Formula & Space group & System & Theory & Overall reaction energy per atom removed [eV] \\
\hline
bulk crystalline LaCl3 & P63/m & etch reaction LaCl3(s) + 3 H(Me2amd)(g) → La(Me2amd)3(g) + 3 HCl(g) (Me2amd = N,N'-dimethylacetamidinate) & r²SCAN+rVV10 & 5.14 \\